Q: What does r2SCAN+rVV10 give for Li3AmTe3 in No. 148?
A: The sizes of spin moments (with spin-orbit coupling, Am) is 6.01 μB and the net spin moment (with spin-orbit coupling) is 5.91 μB per formula unit.

Task: estimate the r²SCAN result for TaFeIrAl in No. 216.
Answer: sizes of spin moments (with spin-orbit coupling, Fe) 1.91 μB

Task: estimate the r2SCAN+rVV10 result for Eu3SbN in No. 221.
Answer: sizes of spin moments (with spin-orbit coupling, Eu) 6.60 μB, sizes of spin moments (with spin-orbit coupling, N) 0.29 μB and net spin moment (with spin-orbit coupling) 20.90 μB per formula unit

Q: What does r2SCAN+rVV10 give for Tl2NpI2Cl4 in No. 12?
A: The sizes of spin moments (with spin-orbit coupling, Np) is 2.74 μB and the net spin moment (with spin-orbit coupling) is 2.88 μB per formula unit.